BLYP gives MnNi2 (C2/m) (remark: not the ground state) a DOS within ~0.2 eV of EF of 1.047 states/eV per atom, a spin polarization near the Fermi level of 5.88 % and a maximum atom-resolved spin moment of 3.261 Bohr magnetons.

HSE gives NiCo2Ge2 (R3m, rhombohedral) (at a pressure of 12 GPa) a DOS within ~0.2 eV of EF of 0.314 states/eV per atom.

HSE predicts that AgNi4Zr (F-43m, cubic) ((001) biaxial strain, ε∥ = +2.4%, ε⊥ = 0) has a DOS within ~0.2 eV of EF of 0.412 states/eV per atom.

HSE predicts that IrZr (Cmcm, orthorhombic) has a DOS within ~0.2 eV of EF of 0.507 states/eV per atom.

vdW-DF-cx gives NiPdSi2 (P4/mmm, tetragonal) (same cell size and shape as PdNiGa2) a DOS within ~0.2 eV of EF of 0.411 states/eV per atom and an average Fermi velocity of 6.437 10⁵ m/s.

r²SCAN gives NiFeP (P-62m, hexagonal) (shear strain of +3.6% between the [11-20] and [0001] directions) a DOS within ~0.2 eV of EF of 0.610 states/eV per atom, a spin polarization near the Fermi level of -35.90 %, a maximum atom-resolved spin moment of 2.383 Bohr magnetons, a strain energy Es of 3.917 meV per atom and a shear stress of 3.185 GPa.

r²SCAN predicts that Pt3MoMg2 (P4/mmm, tetragonal) has a DOS within ~0.2 eV of EF of 0.409 states/eV per atom, an orientationally averaged unscreened plasma frequency of 5.707 eV, an unscreened plasma energy in the basal plane of 6.198 eV, a ħω_p,c of 4.570 eV, a ρ × λ (directional average) of 11.78 10⁻¹⁶ Ω m² and a resistivity–mean free path product in the basal plane of 10.24 10⁻¹⁶ Ω m².

GGA-PBEsol gives Ti4N3 (Cmmm, orthorhombic) (uniaxial [010] strain of -2.25%, laterally clamped) a DOS within ~0.2 eV of EF of 0.487 states/eV per atom, a strain energy Es of 7.866 meV per atom and a uniaxial tensile stress (negative in compression) of -11.00 GPa.